Simulation summary

- amorphous Ga-Zn-O with Ga:Zn = 1:5, Zn atom (bonded to 4 O; 3.68 Å from the defect) at an O vacancy holding one H (charge +1; as H on metal; the missing O was bonded to 1 Ga and 3 Zn; nearest metals Zn at 1.7 Å, Zn at 2.1 Å, Zn at 2.2 Å, Ga at 3.0 Å and Zn at 3.4 Å): DFT-r2SCAN (remark: such values missed their lab check; a learned potential made the glass; the sign means little, as η is near 1) ⁶⁷Zn quadrupole coupling C_Q (eQV_zz/h) -17.2 MHz, η<sub>Q</sub> 0.97
- amorphous indium gallium zinc oxide with an atomic ratio of In:Ga:Zn = 5:1:3, Zn atom (bonded to 4 O; 3.93 Å from the defect) at an O vacancy with one H 2.4 Å away (charge -1; as H on metal; the missing O was bonded to 2 In, 1 Ga and 1 Zn; the metals nearest to the vacant site are In at 1.5 Å, In at 1.8 Å, Zn at 2.6 Å, Ga at 2.9 Å and Zn at 3.7 Å): DFT-r2SCAN (remark: such values missed their lab check; a learned potential made the glass; it may ionize in a larger cell; metals trap two of the electrons, and in HSE06 such forms are almost never as stable as charge +1) ⁶⁷Zn quadrupole coupling C_Q (eQV_zz/h) -18.4 MHz, η<sub>Q</sub> 0.79
- amorphous In-Zn-O with In:Zn = 1:2, Zn atom (bonded to 4 O and 1 H; to 4 O without the defect; 2.13 Å from the defect) at an O vacancy holding one H (charge +1; as H on metal; the missing O was bonded to 2 In and 2 Zn; nearest metals Zn at 2.0 Å, In at 2.1 Å, Zn at 2.1 Å, In at 2.5 Å and Zn at 2.9 Å): HSE06 on r2SCAN geometries (remark: such values missed their lab check; a learned potential made the glass) ⁶⁷Zn quadrupole coupling C_Q (eQV_zz/h) 31.4 MHz
- amorphous Ga-Zn-O with Ga:Zn = 1:2, Zn atom (bonded to 4 O at 1.92 to 2.00 Å), non-defective cell, melt-quench realization 7: HSE06 on r2SCAN geometries (remark: such values missed their lab check; a learned potential made the glass) ⁶⁷Zn quadrupole coupling C_Q (eQV_zz/h) 27.4 MHz
- amorphous In-Zn oxide (In:Zn = 1:5), Zn atom (bonded to 4 O; 3.29 Å from the defect) at an O vacancy (charge +2; the missing O was bonded to 4 Zn; nearest metals Zn at 1.7 Å, Zn at 2.4 Å, Zn at 2.7 Å, Zn at 2.9 Å and In at 3.1 Å): DFT-r2SCAN (remark: such values missed their lab check; a learned potential made the glass; includes a lasting rearrangement of the glass) ⁶⁷Zn quadrupole coupling C_Q (eQV_zz/h) 20.4 MHz, η<sub>Q</sub> 0.35
- amorphous indium gallium zinc oxide with an atomic ratio of In:Ga:Zn = 2:1:3, Zn atom (bonded to 4 O at 1.94 to 2.09 Å), non-defective cell, melt-quench realization 6: DFT-r2SCAN (remark: such values missed their lab check; a learned potential made the glass) ⁶⁷Zn quadrupole coupling C_Q (eQV_zz/h) -12.5 MHz, η<sub>Q</sub> 0.47
- amorphous Ga-Zn-O with Ga:Zn = 1:1, Zn atom (bonded to 4 O at 1.90 to 2.16 Å), non-defective cell, melt-quench realization 5: HSE06 on r2SCAN geometries (remark: such values missed their lab check; a learned potential made the glass) ⁶⁷Zn quadrupole coupling C_Q (eQV_zz/h) 30.8 MHz
- low-density amorphous structure of InGaZnO<sub>4</sub> at 4.75 grams per cubic centimetre, Zn atom (bonded to 3 O and 1 H; to 4 O without the defect; 1.95 Å from the defect) at an O vacancy holding two H (charge 0; as two H on metals; the missing O was bonded to 2 In, 1 Ga and 1 Zn; nearest metals In at 2.0 Å, Ga at 2.3 Å, Zn at 2.6 Å, In at 2.6 Å and Zn at 3.5 Å): DFT-r2SCAN (remark: such values missed their lab check; a learned potential made the glass; includes a lasting rearrangement of the glass) ⁶⁷Zn quadrupole coupling C_Q (eQV_zz/h) 34.2 MHz, η<sub>Q</sub> 0.64
- amorphous In-Zn-O with In:Zn = 1:3, Zn atom (bonded to 4 O; 3.38 Å from the defect) (the lower in coupling of 2 such) at interstitial H (charge -1; as H on metal; nearest metals Zn at 1.7 Å, Zn at 1.8 Å, Zn at 2.4 Å, Zn at 3.0 Å and Zn at 3.3 Å): HSE06 on r2SCAN geometries (remark: such values missed their lab check; a learned potential made the glass; it may ionize in a larger cell; usually not the lowest form at this charge) ⁶⁷Zn quadrupole coupling C_Q (eQV_zz/h) 28.9 MHz
- amorphous indium gallium zinc oxide with an atomic ratio of In:Ga:Zn = 1:3:2, Zn atom (with a share of the trapped electrons; neighbours O at 1.94, 1.98 and 2.09 Å; nearest metal In at 2.59 Å; 1.91 Å from the defect) at an O vacancy (charge 0; the missing O was bonded to 2 In, 1 Ga and 1 Zn; nearest metals In at 1.8 Å, Zn at 1.9 Å, In at 2.3 Å, Zn at 3.2 Å and Ga at 3.2 Å): DFT-r2SCAN (remark: such values missed their lab check; a learned potential made the glass; includes a lasting rearrangement of the glass) ⁶⁷Zn quadrupole coupling C_Q (eQV_zz/h) 18.3 MHz, η<sub>Q</sub> 0.23
- amorphous indium gallium zinc oxide with an atomic ratio of In:Ga:Zn = 5:1:6, Zn atom (bonded to 4 O at 1.91 to 2.01 Å) (the lower in coupling of 2 such), non-defective cell, melt-quench realization 7: HSE06 on r2SCAN geometries (remark: such values missed their lab check; a learned potential made the glass) ⁶⁷Zn quadrupole coupling C_Q (eQV_zz/h) 18.9 MHz
- amorphous In-Ga-Zn oxide (In:Ga:Zn = 3:1:1), Zn atom (bonded to 4 O at 1.88 to 2.05 Å), defect-free, quenched sample 7: HSE06 on r2SCAN geometries (remark: such values missed their lab check; a learned potential made the glass) ⁶⁷Zn quadrupole coupling C_Q (eQV_zz/h) 32.5 MHz
- amorphous indium gallium zinc oxide with an atomic ratio of In:Ga:Zn = 1:3:6, Zn atom (bonded to 5 O at 2.01 to 2.19 Å), non-defective cell, melt-quench realization 5: HSE06 on r2SCAN geometries (remark: such values missed their lab check; a learned potential made the glass) ⁶⁷Zn quadrupole coupling C_Q (eQV_zz/h) 12.9 MHz
- amorphous In-Ga-Zn oxide (In:Ga:Zn = 1:2:1), Zn atom (bonded to 4 O at 1.91 to 2.12 Å), defect-free, quenched sample 5: DFT-r2SCAN (remark: such values missed their lab check; a learned potential made the glass; the sign means little, as η is near 1) ⁶⁷Zn quadrupole coupling C_Q (eQV_zz/h) 20.0 MHz, η<sub>Q</sub> 0.93
- amorphous indium gallium zinc oxide with an atomic ratio of In:Ga:Zn = 2:1:2, Zn atom (with a share of the trapped electrons; neighbours O at 1.91 and 1.97 Å; nearest metal Ga at 2.49 Å; 1.5 Å from the defect) at an O vacancy (charge 0; the missing O was bonded to 2 In, 1 Ga and 1 Zn; nearest metals Zn at 1.5 Å, Ga at 1.6 Å, In at 2.7 Å, In at 2.7 Å and Zn at 3.2 Å): LAK on r2SCAN geometries (remark: such values missed their lab check; a learned potential made the glass) ⁶⁷Zn quadrupole coupling C_Q (eQV_zz/h) 44.2 MHz, η<sub>Q</sub> 0.52
- amorphous In-Ga-Zn oxide (In:Ga:Zn = 2:3:1), Zn atom (bonded to 4 O at 1.88 to 2.08 Å), defect-free, quenched sample 8: DFT-r2SCAN (remark: such values missed their lab check; a learned potential made the glass) ⁶⁷Zn quadrupole coupling C_Q (eQV_zz/h) 23.2 MHz, η<sub>Q</sub> 0.57
- amorphous In-Zn-O with In:Zn = 2:1, Zn atom (bonded to 4 O; 2.95 Å from the defect) at interstitial H (charge -1; as a hydroxyl; nearest metals Zn at 2.5 Å, Zn at 2.6 Å, Zn at 2.6 Å, In at 2.7 Å and In at 2.8 Å): LAK on r2SCAN geometries (remark: such values missed their lab check; a learned potential made the glass; it may ionize in a larger cell; metals trap two of the electrons, and in HSE06 such forms are almost never as stable as charge +1; the sign means little, as η is near 1) ⁶⁷Zn quadrupole coupling C_Q (eQV_zz/h) 20.5 MHz
- amorphous Ga-Zn oxide (Ga:Zn = 2:1), Zn atom (bonded to 4 O; 3.17 Å from the defect) at an O vacancy with two H 3.4 and 5.8 Å away (charge +2; as one H on metal and a hydroxyl; the missing O was bonded to 2 Ga and 1 Zn; the metals nearest to the vacant site are Ga at 1.7 Å, Ga at 2.0 Å, Zn at 2.2 Å, Ga at 3.3 Å and Zn at 3.4 Å): DFT-r2SCAN (remark: such values missed their lab check; a learned potential made the glass; includes a lasting rearrangement of the glass; the sign means little, as η is near 1) ⁶⁷Zn quadrupole coupling C_Q (eQV_zz/h) -29.5 MHz, η<sub>Q</sub> 0.91